Within hybrid DFT (HSE06), Au9Sn(100) (C2/m) (4.7 Å thick film) is found to have a computed energy band gap of 0.0 eV.